Simulation summary

Crystal & Symmetry & Method & Remark & Energy of mixing from NaBiTi2O6 and NaBiZr2O6 in the C2/m structure [meV/atom] \\
\hline
NaBiZrTiO6 & Cm & DFT (PBEsol) & doubtful: it includes the strain energy of another functional's geometry & 4.590 \\